Calculated properties

1. silanol-terminated SiO2 (α-cristobalite, (101) face) with 4.9 single ≡Si–OH sites per nm², C atom (in C3H7AlO; bonded to 3 H and C; one of 2 alike) of the adsorbed product of the step O-AlMe(OiPr)* + H → O-Al(OiPr)* + CH4 (earlier: AlMe2(OiPr) monomer binds at O-H and loses Me as CH4), coverage 0.61 per nm²: HSE06 ΔSCF on r²SCAN+rVV10 geometries (remark: not checked against measurements; the product may have lower forms) core-level C 1s binding-energy shift (relative to C bonded to 3 H and C in gaseous AlMe2(OiPr)) -0.35 eV
2. the gas-phase dissociative ionization e⁻ + Zn(OAc)2 → Zn(OAc)⁺ + OAc + 2 e⁻: PBE0-D3(BJ)//ωB97X-D3(BJ) (remark: not checked against measurements) thermochemical threshold energy at 0 K 12.21 eV